Simulation summary

## initially bare m-WO3(001) after substitution of 5.5 O/nm² by 2 Br per O removed, 1.08 nm² cell
r2SCAN+rVV10 results
remark: a rebuilt layer, which a real surface needn't reach; from a provisional projection
Br-W ICOHP (avg.), added Br attached to 1 W: -4.47 eV
average covalent bond order ICOBI between Br and W for newly added Br bonded to 1 W: 0.90